Computed values

With transition-state theory on r2SCAN+rVV10, we obtain for the reaction Ru(chd)(CO)3 → Ru(chd)(CO)2* + CO (Ru(chd)(CO)3 = tricarbonyl(1,3-cyclohexadiene)ruthenium) at a full inhibitor layer of bis(dimethylamino)dimethylsilane (bound by SiMe2(NMe2)2 + H* → SiC4H12N* + C2H7N; 2.1 per nm²), less one molecule per cell, on non-crystalline SiO2 with 4.1 surface OH groups per square nanometer (1.45 nm² surface unit cell, gas-phase pressure of 10 Pa) (remark: not checked against measurements; one patch of a glass that a learned potential made; the reference layer relaxed to a lower form; the slab has a lower form; with estimated vibrations) an Arrhenius Ea of the reaction from the adsorbed state at 250 °C of 1.66 eV, a log10 A (s⁻¹), reaction from the adsorbed state, 250 °C of 14.5, a common logarithm of the forward reaction rate coefficient (per second, from the adsorbed state) at 250 °C of -1.5, a log10 kr (reverse reaction, kr in s⁻¹) at 250 °C of 10.4, an Arrhenius activation energy for desorption of the gaseous product at 250 °C of 0.24 eV and a lg(A/s⁻¹), desorption of the gaseous product, T = 250 °C of 13.5.